DFT results

O dangling bond (backbond to one Si) near the SiO2/strained-Si0.5Ge0.5(001) interface, Si0.5Ge0.5 strained to Si, 5.3 Å into the amorphous SiO2 from interface 1, total charge 0, reaction: O-H + H′2 → O-H′ + HH′
functional: r2SCAN+rVV10
remark: one path at one site in one model; the same calculation in HSE06 missed its lab check
energy of the transition state relative to the neutral passivated site alone and H2 in the gas: 2.78 eV